{"compound": "monoclinic C3AsN3F8(021) slab", "space_group": "C2/c, No. 15", "method": "r²SCAN+rVV10", "surface energy [J/m^2]": 0.15}
{"compound": "Hf3AlC2 MAX phase(10-11) slab", "method": "r²SCAN", "surface energy [J/m^2]": 2.27}
{"compound": "orthorhombic Zr2Co3Ge4(111) slab", "space_group": "Cmce, No. 64", "system": "spin-unpolarized", "method": "r²SCAN", "surface energy [J/m^2]": 1.63}
{"compound": "orthorhombic Ge5Te4S(010) slab", "space_group": "Imm2, No. 44", "method": "r²SCAN+rVV10", "surface energy [J/m^2]": 0.24}
{"compound": "Fe5AlSi4", "space_group": "P4/mmm", "system": "(110) surface, no spin", "method": "GGA-PBEsol", "surface energy [J/m^2]": 2.34}
{"compound": "B2 ZrPd(211) slab", "space_group": "Pm-3m, No. 221", "method": "r²SCAN", "surface energy [J/m^2]": 1.52}
{"compound": "tetragonal Tl9HoTe6(310) slab", "space_group": "I4/m, No. 87", "method": "r²SCAN+rVV10", "remark": "perhaps lowered by a distortion", "surface energy [J/m^2]": 0.36}
{"compound": "HoGeSi", "space_group": "Cmcm", "system": "(041) surface", "method": "LDA", "surface energy [J/m^2]": 1.09}